Simulation summary

Formula; Symmetry; Functional; Result
orthorhombic AuScY; Pnma; r2SCAN; "density 7.70 g/cm3; E_compound − E_competing phases -22 meV atom⁻¹; cohesive energy 4.59 eV per atom; N(EF) 0.61 per eV per atom"
tetragonal Li8N2Te; I41md; HSE06; calculated bandgap 3.4 eV
orthorhombic ZnP2; Pna21; r2SCAN; net magnetization 0.0 Bohr magnetons per atom
hexagonal Be3Zr2Si; P-6m2; r2SCAN; formation enthalpy -0.5 eV per atom
orthorhombic SnZrO4; Pmn21; r2SCAN+rVV10; "density 6.11 g/cm3; E_compound − E_competing phases 42 meV atom⁻¹; cohesive energy 6.31 eV per atom"
fluorite-type EuCl2; -; time-dependent LDA; main EELS peak energy (TDDFT) 27.4 eV
tetragonal ThYLa2; P4/mmm; PBEsol; net magnetization 0.0 Bohr magnetons per atom
trigonal AlScN2; P3m1; the Bethe-Salpeter equation (on r2SCAN's bands); "BSE-calculated electron–hole binding energy of the lowest-lying spin-singlet exciton 0.557 eV; energy of the first bright exciton relative to the lowest singlet exciton 69 meV; energy of the first non-dark singlet exciton relative to the lowest singlet 69 meV; total oscillator strength of the lowest bright exciton 3.84 per nm³; oscillator strength of the first bright exciton along its strongest polarization direction 5.8 per nm³; E(S1) − E(T1) 72.5 meV"